With HSE06, we obtain for Va_C–Si_C in 4H-carborundum (hk configuration on C sites, total magnetic moment 0 μ_B for q = 0 and 1 μ_B for q = -1) (remark: such energies were too low in their lab check) a vertical photoionisation energy for electron release from charge state -1 of 0.92 eV and a classical (Franck-Condon) emission energy for radiative hole capture at charge -1 of 2.22 eV.
With r²SCAN on HSE06 geometries, we obtain for Ge_Al–C_Al in alpha-aluminum(III) oxide (R-3c) (charge -1, spin 1/2, about C3 symmetry, nucleus: C with 3 O at 1.41 Å and 1 Ge at 1.91 Å, part of the defect, 1.91 Å from the atom with the most spin) (remark: this charge is never the stable one; in a test radical the isotropic part was over 25% off the all-electron value) an isotropic ¹³C hyperfine coupling constant of 28.7 MHz and a ¹³C anisotropic hyperfine parameter b (A∥ = a + 2b) of 4.12 MHz.
With RPBE, we obtain for S_Mo substitutional defect at the coincidence-site interface of tetragonal-phase MoSi2(110) and N-terminated WC-structured TaN(0001) (one solute atom per 0.71 nm², with TaN strained 2.8% and 2.5% to fit a 4:9 surface-cell match at 0.1° rotation) (remark: the same calculation in r2SCAN missed its lab check; an idealized interface, with no sites tried inside the TaN; the fracture surfaces are metastable) a Rice-Wang ΔW_sep per solute, solute retained on the cleaved TaN surface (< 0 embrittling) of -3.06 eV.
Calculations on a Ga atom (neighbours O at 1.80, 1.81, 1.84 and 1.89 Å; nearest metal Ga at 3.13 Å; 2.36 Å from the defect) at interstitial H (charge +1; as a hydroxyl; nearest metals Ga at 2.4 Å, Zn at 2.5 Å, Zn at 2.5 Å, Ga at 2.6 Å and Ga at 2.8 Å) in amorphous Ga-Zn oxide (Ga:Zn = 5:1) with LAK on r²SCAN geometries (remark: such values missed their lab check; a learned potential made the glass) yield a ⁷¹Ga quadrupolar coupling constant C_Q of 17.3 MHz and an EFG asymmetry parameter η of 0.46.
With HISS, we obtain for an O vacancy near the interface of HfO2/SiO2 on Si(001) (model 2) (3.1 Å deep in a-HfO2, measured from interface 3, the 2nd SiO2/HfO2 interface, 3-fold Hf-coordinated site) (remark: one site in one model; shallow levels aren't counted; a nearby site is lower; a lower state of another sort isn't counted; includes a wider rearrangement of the stack; a lower structure may be missing) a stable charge state at the Si VBM of 2 e and a thermodynamically stable charge state for EF at the Si CBM of 0.00 e.
Calculations on Be substituting for B at an undissociated screw dislocation in cubic boron nitride (F-43m) (b = 1/2⟨110⟩, line direction ⟨110⟩, lowest-energy core structure found, one defect per 10.2 Å of line) with r²SCAN (remark: not checked against measurements) yield a bulk defect level (0/-1) above Ev of 0.18 eV.
Calculations on reacted SiHCl3 (split into Cl2HSi (on Al and N) and Cl (on Al)) on bare AlN(10-10) surface (surface coverage 1.08 nm⁻²) with r²SCAN on r²SCAN+rVV10 geometries (remark: other products may be lower) yield a vacuum-level shift upon adsorption (vs. the adsorbate-free surface) of 0.37 eV.
With PBEsol ΔSCF on r²SCAN+rVV10 geometries, we obtain for a C atom (in a molecule with no bond to the surface; bonded to 3 H and N; C-N 1.46 Å) of intact adsorbed Sn(NMe2)4 on SiO2(101) (α-cristobalite, OSiMe3: 2.4 nm⁻², OH: 2.4 nm⁻²) (surface coverage 0.61 nm⁻²) (remark: its lab check passed, but had no case like this; one of several forms of this termination; at best metastable, as a reacted form is lower) a BE(C 1s) relative to E_vac of the surface prior to adsorption (single-line experimental calibration) of 289.69 eV.
Calculations on the gas-phase dissociative ionization e⁻ + WO2H(OiPr) → WO2H⁺ + OiPr + 2 e⁻ with CCSD(T)//ωB97X-D3(BJ) (remark: not checked against measurements; some of this molecule's thresholds have a large triples correction) yield an Eth (thermochemical, 0 K) of 14.06 eV.
With r²SCAN+rVV10, we obtain for Zr/TaC(100) (single adatom, bare surface) a shortest distance to an C atom at the most stable adsorption site of 2.06 Å, a Δz from the clean surface's topmost atom, at the most stable binding site of 2.01 Å, a net Bader charge at the lowest-energy adsorption site of 0.76 e and a size of the adatom's Hirshfeld spin moment at its lowest-energy binding site of 0.89 Bohr magnetons.
With r²SCAN+rVV10, we obtain for initially clean Ag(100) after adsorption of 12.0 F atoms per nm² (surface area of 1.33 nm² per cell) (remark: a rebuilt layer, which a real surface needn't reach; from a provisional projection) a mean fluorine–silver ICOHP for added fluorine that is 4-fold coordinated by silver and sits over 0.6 Å below at least one of those atoms of -0.75 eV and a bond order (ICOBI) averaged over the bonds from added F to its Ag neighbours (4 bonded, one or more over 0.6 Å higher than the F) of 0.10.
With rev-vdW-DF2//r²SCAN+rVV10, we obtain for the removal of one surface atom as Ge(g) on H-terminated Ge(110) (one H per top Ge) with 0.7 O per nm² adsorbed (surface area of 1.36 nm² per cell) (remark: not checked against measurements; an upper bound) a minimum removal energy over the sites sampled, any ligands coming from the surface of 5.64 eV.
Calculations on Y_Zr–La_Zr in ordered Hf0.5Zr0.5O2 (Pc) (polar orthorhombic phase, Hf and Zr in alternate (001) planes, charge -1, spin 1/2, about C1 symmetry, nucleus: La with 8 O at 2.29 to 2.94 Å, part of the defect, 2.29 Å from the atom with the most spin) with r²SCAN on HSE06 geometries (remark: this charge is never the stable one; the isotropic part lacks core polarization) yield a ¹³⁹La isotropic hyperfine coupling constant of 141 MHz and an anisotropic ¹³⁹La hyperfine coupling constant b (A∥ = a + 2b) of 56.1 MHz.
Calculations on the point defect C_Se in cubic ordered Mg0.25Zn0.75Se (P-43m) (chemically ordered alloy) with DD-RSH-CAM (remark: a further charge may be stable) yield a lower limit of the stable charge states of -2 e.
Calculations on SiH2Cl2 on an initially clean (100) surface of ZrN (0.73 intact molecules per nm²) with r²SCAN+rVV10 (remark: at best metastable, as a reacted form is lower in r2SCAN+rVV10) yield a surface distortion energy of 0.40 eV, an E(adsorbate in adsorbed geometry) − E(relaxed free adsorbate) of 3.28 eV, a ΔE_int of the deformed adsorbate and slab of -6.12 eV, a nonlocal correlation contribution to the adsorption energy (dispersion) of -0.42 eV, a ΔZPVE upon adsorption of 0.01 eV and a highest normal-mode wavenumber of the adsorbate in the harmonic approximation of 1952 1/cm.
Calculations on gas-phase Zr(N(CH3)2)4 + CH3OH → Zr(N(CH3)2)3(CH3O) + HN(CH3)2 with r²SCAN-D4//ωB97X-D3(BJ) (remark: the same calculation in ωB97M-V missed its lab check on activation energies) yield a ΔH‡ (298 K, singlet path, vs. separated reactants) of -44.2 kJ/mol.
With ωB97M-V/C-PCM//B3LYP-D4, we obtain for the aqueous cleavage of the Zn-O bond of Zn(OH)(H2O)2-OZn(OH)(H2O)2 (a cluster model of an oxide of In, Ga, Zn or Sn, such as IGZO or ITO) by H2PO4⁻ (3 further explicit waters, etchant at 1 mol/L, a path on which the metal first binds the new group) (remark: this method missed its lab check; the change with temperature is unreliable; the metal has fewer neighbors than in many solids, so may react far more easily than its film; the metal may hold too few waters; ωB97M-V's barriers on metals are below measured ones; forms with a further bridge, which can be much lower, were left out) a log₁₀(k_TST/s⁻¹) per bond (80 °C, [etchant] = 1 M) of 7.8.
With r²SCAN ΔSCF on r²SCAN+rVV10 geometries, we obtain for a surface In atom (bonded to 5 O; 1.5 Å below the adsorbate-free surface's top heavy atom) beside the adsorbed product of the step O-H* + MgCp2 → O-Mg(C5H5)* + CpH on surface-hydroxylated bixbyite-structured In2O3(111) bearing 3.4 bridge-bonded OH per nm² (surface coverage 0.56 nm⁻²) (remark: its lab check passed, but had no case like this; the product may have lower forms) an In 3d5/2 binding energy shift relative to the substrate peak of 0.51 eV, an In 3d5/2 initial-state shift vs. the substrate line of 0.46 eV and a final-state relaxation term in BE(In 3d5/2) − BE(substrate In 3d5/2) of 0.05 eV.
With TASK on r²SCAN geometries, we obtain for cubic BN (F-43m) with a 1.56% Ge fraction on the B sublattice (1.3×10²¹ cm⁻³) (neutral dopants in a periodic supercell, undoped r2SCAN lattice parameters, without SOC) (remark: not checked against measurements) a calculated energy gap of the pure host crystal of 5.445 eV.
With r²SCAN-D4/SMD//B3LYP-D4, we obtain for HF-induced Ti–O bond scission in Ti(OSiH3)2(OH)-OSiH3 (a cluster representing titanium silicate) in water (3 extra explicit H2O, [etchant] = 1 M, incoming ligand coordinates to the metal first) (remark: this method missed its lab check; includes the metal's uptake of water; the metal may hold too few waters; forms with a further bridge, which can be much lower, were left out) a ΔG of the product complex vs. separated reactants (25 °C) of -8.3 kJ/mol.
Calculations on the reaction W-O + HF → W-F + H-O of one molecule with one W-O bond in non-crystalline WO3 (once reacted, at one 1.76-Å bond, selected as giving a low product energy, whose attacked W carries 5 O and whose leaving O carries 2 W set at 126° to the bond) with r²SCAN+rVV10 (remark: a learned potential made the glass; its cells are open ones, with large voids; the molecule falls apart with no barrier) yield a d(W–O) between the attacked and leaving atoms of 2.26 Å, a distance between the attacked W and the F of the molecule of 1.89 Å, a F(molecule)–H(transferred) distance of 2.30 Å and a distance d(O–H) between the leaving and transferred atoms of 0.97 Å.
With r²SCAN, we obtain for Sn_C–Be_C in cubic carbon (Fd-3m) (q = 0) (remark: such values missed their lab check; one k-point can split like atoms by about 0.3 eV) an initial-state EB(defective) − EB(pristine) for C 1s, averaged over 3 atoms 1.7 Å from the defect center of -1.02 eV, an initial-state ΔEB(C 1s) w.r.t. perfect crystal (avg. of 3 atoms at r = 2.6 Å from defect center, lower-valued of 2 site types at this r) of -1.58 eV, a carbon 1s initial-state chemical shift in binding energy, referenced to the perfect lattice and averaged over the 3 atoms in the higher-valued of 2 distinct sets lying 2.6 Å from the centre of the defect of 0.76 eV, an initial-state EB(defective) − EB(pristine) for C 1s, averaged over 2 atoms 3.0 Å from the defect center of -0.10 eV and an initial-state EB(defective) − EB(pristine) for C 1s, averaged over 3 atoms 3.1 Å from the defect center of 0.61 eV.
Calculations on the reaction CH3C(CH)CH3* → CH3CCH3* + CH* on Mo/Si-terminated tetragonal MoSi2(110) with optB88-vdW//rev-vdW-DF2 (remark: the same calculation in rev-vdW-DF2 missed its lab check; the barrier may be too low, as DFT didn't follow the whole path) yield an activation barrier relative to the adsorbed reactant of 0.64 eV.
With a mean-field microkinetic model on RPBE//rev-vdW-DF2 (worse than guessing on published processes), we obtain for ABC-type thermal ALD of W on W(110) (A = WO2Cl2, B = O2, C = CH3OH) (doses: 10 Pa for 2 s then 100 Pa for 10 s then 100 Pa for 10 s, with 5 s purges) (remark: this model missed its lab check; saturation is unsure, as dense layers rebuild the surface; no growth of W, with solid W17O47 favoured; that may be false, as this functional puts deposition too far uphill) a net W GPC at 400 °C of 0.00 atoms/nm².
With HSE06 ΔSCF on r²SCAN geometries, we obtain for Va_Ga–Mg_Ga in gallium monophosphide (charge -2, atom: Ga with 4 P at 2.35 to 2.66 Å, 3.6 Å from the defect) (remark: such values missed their lab check, which had only other elements; one k-point can split like atoms by about 0.3 eV) a Ga 2p binding energy shift with respect to the pristine bulk of -0.11 eV.
With ωB97M-V//r²SCAN+rVV10, we obtain for B2H6 on an initially clean (111) surface of Cu2O (0.81 intact molecules per nm²) (remark: not checked against measurements; at best metastable, as a reacted form is lower in r2SCAN+rVV10) a binding energy to the surface (negative if bound) of -0.85 eV.
Calculations on Ge solute in hexagonal tantalum(III) nitride (P-6m2) (chemical potentials bounded by the elemental phases or spontaneous vacancy formation, competing compounds not considered) with RPBE on r²SCAN geometries (remark: the same calculation in r2SCAN missed its lab check; may not be converged with the cell's size; this route is in doubt) yield an equilibrium activation energy Q for diffusion via N vacancies in the Ta-rich limit, measured from its lowest-energy site of 6.04 eV and an activation energy for N-vacancy-mediated diffusion at equilibrium under N-rich conditions, referenced to the most stable site of 11.71 eV.
Calculations on the gas-phase formation of MoO(CH3)Cl3 and Ga(CH3)2Cl from MoOCl4 and Ga(CH3)3 via ligand exchange with PBE0-D3(BJ)//ωB97X-D3(BJ) (remark: not checked against measurements) yield an enthalpy change from reactants to products at 298 K of -61.6 kJ/mol.
Calculations on interstitially incorporated C close to where the SiO2 film meets the 4H-SiC(1-100) substrate (0.6 Å into the amorphous SiO2 from interface 2, bonded to 1 O + 1 Si at charge +2, bonded to 3 Si at charge -2, Fermi level at the VBM of 4H-SiC, against graphite) with r²SCAN (remark: one site in one model; includes a wider rearrangement of the stack; not checked against measurements) yield a formation energy, charge state -1 of 6.78 eV.
Calculations on the aqueous cleavage of the Hf-O bond of Hf(OH)3-OHf(OH)3 (a cluster model of HfO2) by HF (4 further explicit waters, etchant at 1 mol/L, a path on which the metal first binds the new group) with r²SCAN-D4/SMD//B3LYP-D4 (remark: this method missed its lab check; includes the metal's uptake of water; the metal may hold too few waters; forms with a further bridge, which can be much lower, were left out) yield a Gibbs free energy of association of the separated reactants into the reactant complex at 25 °C of -113.9 kJ/mol, an activation free energy from the separated reactants to the first transition state (Hf–F bond formation) at 25 °C of -79.3 kJ/mol, a relative free energy ΔG of IM1 at 25 °C (bond still intact, new ligand other than water at the metal centre, separated reactants taken as zero) of -152.0 kJ/mol, a Gibbs free energy of TS2 (2 H transfers) relative to the separated reactants at 25 °C of -109.1 kJ/mol, a G_rel of intermediate 2 after coordination of a new non-water ligand to the metal and before bond cleavage (25 °C, reference: separated reactants) of -107.4 kJ/mol and a ΔG‡ for Hf-O bond cleavage via TS3 measured from the separated reactants at 25 °C of -104.0 kJ/mol.
With r²SCAN+rVV10, we obtain for a gain peak (mostly the antisymmetric N-H stretch of weakly hydrogen-bonded NH2 bonded to Si) in the infrared difference spectrum (after less before, reacting groups only, field normal to the surface, 20 cm-1 line width) of the step N-H* + Ru(EtCp)(dmpd) → N-Ru(EtCp)* + Hdmpd (dmpd = 2,4-dimethylpentadienyl) on β-Si3N4(0001) with 6.0 NH2 and 6.0 NH per nm² (1.5 nm² cell) (remark: not checked against measurements; the product may have lower forms) a gain in integrated IR intensity per cell, taken as that of one line of matching height of 7.3 km/mol.
With HSE06 on r²SCAN geometries, we obtain for an O atom (bonded to 4 In; 3.10 Å from the defect) at an O vacancy holding one H (charge -1; as H on metal; the missing O was bonded to 3 In and 1 Ga; nearest metals Ga at 1.6 Å, In at 1.8 Å, In at 2.3 Å, In at 2.7 Å and In at 3.4 Å) in amorphous In-Ga-Zn oxide (In:Ga:Zn = 3:1:1) (remark: such values missed their lab check; a learned potential made the glass; metals trap two of the electrons, and in HSE06 such forms are almost never as stable as charge +1) a ¹⁷O C_Q of 2.18 MHz.